{"formula": "bare TiN(100) slab", "case": "reaction [C4H7O2]* + MoCl5 → Cl* + [C4H7O2]MoCl4* at a full inhibitor layer of butanoic acid (bound by nPrCOOH → C4H7O2* + ½ H2; 5.6 per nm²), 1.78 nm² periodic slab model", "xc": "r²SCAN+rVV10", "remark": "not checked against measurements; from a constrained structure, not a true saddle", "E_TS − E(separated reactants) [eV]": 1.69}
{"formula": "amorphous SiO2 film surface with an areal OH density of 4.1/nm²", "case": "reaction [C6H5O3P]H* + MoO2Cl2 → [C6H5O3P]MoO2Cl* + HCl at a full inhibitor layer of phenylphosphonic acid (bound by PhPO3H2 + OH* → PC6H6O3* + H2O; 3.4 per nm²), 1.45 nm² periodic slab model", "xc": "ωB97M-V//r²SCAN+rVV10", "remark": "not checked against measurements; one patch of a glass that a learned potential made; the slab has a lower form", "E_TS − E(separated reactants) [eV]": -0.04, "barrier height measured from the adsorbed state [eV]": 1.22, "energy of the separated products relative to the separated reactants [eV]": -0.58}
{"formula": "amorphous HfO2 film surface with an areal OH density of 6.7/nm²", "case": "reaction O-H* + Y(MeCp)3 → O-Y(MeCp)2* + MeCpH (Y(MeCp)3 = tris(methylcyclopentadienyl)yttrium), 1.19 nm² periodic slab model", "xc": "ωB97M-V//r²SCAN+rVV10", "remark": "r2SCAN+rVV10 missed its lab check on barriers; a lower path may exist; one patch of a glass that a learned potential made", "E_TS − E(separated reactants) [eV]": -0.75}
{"formula": "pristine Ru(0001)", "case": "reaction Hf(MeCp)2Me2 → Hf(MeCp)Me2* + MeCp* (Hf(MeCp)2Me2 = dimethylbis(methylcyclopentadienyl)hafnium) at a full inhibitor layer of aniline (bound by aniline → C6H6N* + ½ H2; 1.9 per nm²), 1.57 nm² periodic slab model", "xc": "r²SCAN+rVV10", "remark": "not checked against measurements; from a constrained structure, not a true saddle; other bonds change too", "E_TS − E(separated reactants) [eV]": 0.36, "barrier height measured from the adsorbed state [eV]": 1.40, "ΔE_TS, inhibited minus uninhibited surface, each at its best site [eV]": 3.29}
{"formula": "pristine W(110)", "case": "reaction HfCpCl3 → C5H4Cl3Hf* + H* (by C-H scission; HfCpCl3 = trichloro(cyclopentadienyl)hafnium) at a full inhibitor layer of butanethiol (bound by BuSH → C4H9S* + ½ H2; 6.1 per nm²), less one molecule per cell,, 1.48 nm² periodic slab model", "xc": "rev-vdW-DF2//r²SCAN+rVV10", "remark": "not checked against measurements; the inhibitors move aside, over an unknown barrier; the reference layer relaxed to a lower form", "E_TS − E(separated reactants) [eV]": 1.00, "barrier height measured from the adsorbed state [eV]": 1.43, "ΔE_TS, inhibited minus uninhibited surface, each at its best site [eV]": 3.45, "reaction energy with the products still adsorbed, referenced to the separated reactants [eV]": -0.20}
{"formula": "pristine Cu(111)", "case": "reaction [C6H5N]H* + AlH3(NMe3) → [C6H5N]AlH2(NMe3)* + H2 (AlH3(NMe3) = trihydrido(trimethylamine)aluminium) at a full inhibitor layer of aniline (bound by aniline → C6H6N* + ½ H2; 5.4 per nm²), 1.48 nm² periodic slab model", "xc": "optB88-vdW//r²SCAN+rVV10", "remark": "not checked against measurements; from a constrained structure, not a true saddle", "E_TS − E(separated reactants) [eV]": 4.13, "barrier height measured from the adsorbed state [eV]": 4.57}
{"formula": "Mo(110), with half a layer of O in threefold hollows (2×1)", "case": "reaction [C6H6N]* + Hf(NMe2)4 → NMe2* + [C6H6N]Hf(NMe2)3 (Hf(NMe2)4 = tetrakis(dimethylamido)hafnium) at a full inhibitor layer of aniline (bound by aniline → C6H6N* + ½ H2; 3.9 per nm²), 1.82 nm² cell", "xc": "r²SCAN+rVV10", "remark": "not checked against measurements; from a constrained structure, not a true saddle", "E_TS − E(separated reactants) [eV]": 2.90, "barrier height measured from the adsorbed state [eV]": 3.71}
{"formula": "hydroxylated wurtzite ZnO(0001), with 5.6 bridging OH per nm²", "case": "reaction O-H* + Hf(NMe2)4 → O-Hf(NMe2)3* + HNMe2 (Hf(NMe2)4 = tetrakis(dimethylamido)hafnium) at a full inhibitor layer of aniline (bound by aniline + OH* → C6H6N* + H2O; 4.9 per nm²), 1.44 nm² cell", "xc": "r²SCAN+rVV10", "remark": "not checked against measurements; from a constrained structure, not a true saddle; the polar slab has an unscreened field", "E_TS − E(separated reactants) [eV]": 5.80, "barrier height measured from the adsorbed state [eV]": 6.49, "ΔE_TS, inhibited minus uninhibited surface, each at its best site [eV]": 8.82}
{"formula": "disordered RuO2/Ru(0001) with 3.8 OH nm⁻², a stand-in for ruthenium's native oxide", "case": "reaction Ru(chd)(CO)3 → Ru(CO)3* + chd* (Ru(chd)(CO)3 = tricarbonyl(1,3-cyclohexadiene)ruthenium), 1.57 nm² periodic slab model", "xc": "r²SCAN+rVV10", "remark": "this method missed its lab check on barriers; one patch of a glass that a learned potential made; the saddle may be that of another motion", "E_TS − E(separated reactants) [eV]": 0.44}
{"formula": "amorphous MoO3 with 4.1 OH per nm² (a model of molybdenum's native oxide)", "case": "reaction [C2H3O2]* + MoCl5 → Cl* + [C2H3O2]MoCl4* at a full inhibitor layer of acetic acid (bound by AcOH + OH* → C2H3O2* + H2O; 4.1 per nm²), less one molecule per cell,, 1.46 nm² cell", "xc": "rev-vdW-DF2//r²SCAN+rVV10", "remark": "not checked against measurements; a structure isn't fully relaxed; an unconfirmed saddle; one patch of a glass that a learned potential made; the reference layer relaxed to a lower form", "E_TS − E(separated reactants) [eV]": 0.41}
{"formula": "amorphous Si3N4, surface groups: 4.3 NH2/nm² + 4.3 NH/nm²", "case": "reaction N-H* + Ru(tmm)(CO)3 → N-Ru(CO)3(tmm·H)* (Ru(tmm)(CO)3 = tricarbonyl(trimethylenemethane)ruthenium) at a full inhibitor layer of 1,2-ethanedithiol (bound by ethanedithiol + NH2* → C2H5S2* + NH3; 3.4 per nm²), 1.16 nm² periodic slab model", "xc": "HSE06-D3(BJ)//r²SCAN+rVV10", "remark": "not checked against measurements; from a constrained structure, not a true saddle; its edge-sharing tetrahedra may be unusually reactive; one patch of a glass that a learned potential made; the reference layer relaxed to a lower form; the slab has a lower form; the true top may be higher", "E_TS − E(separated reactants) [eV]": 1.94, "ΔE_TS, inhibited minus uninhibited surface, each at its best site [eV]": 1.59}
{"formula": "amorphous Al2O3 bearing 7.2 fluorine atoms per square nanometer", "case": "reaction F* + HfCl4 → Cl* + HfFCl3 at a full inhibitor layer of (dimethylamino)trimethylsilane (bound by SiMe3(NMe2) → SiMe3(NMe2)*; 0.9 per nm²), 1.11 nm² periodic slab model", "xc": "ωB97M-V//r²SCAN+rVV10", "remark": "not checked against measurements; from a constrained structure, not a true saddle; one patch of a glass that a learned potential made; the slab has a lower form", "E_TS − E(separated reactants) [eV]": -0.92, "barrier height measured from the adsorbed state [eV]": 0.61, "ΔE_TS, inhibited minus uninhibited surface, each at its best site [eV]": -0.14}